Computed values

gaseous MgO⁻, doublet, anion of: magnesium monoxide by ωB97X-D3(BJ) => distance between the magnesium and oxygen atoms 1.788 Å
gaseous Mg(hfac)2, hfac: hexafluoroacetylacetonato by PBE0-D3(BJ) => Mg-O bond distance, center to ligand 1.950 Å, q_IAO of the central Mg 1.67 e, QTAIM charge on the central Mg 1.78 e
gaseous Mg(OH)(OiPr), name: hydroxo(isopropoxo)magnesium by ωB97X-D3(BJ) => center–ligand internuclear distance R(Mg–O) 1.763 Å, oxygen–magnesium–oxygen angle 179 degrees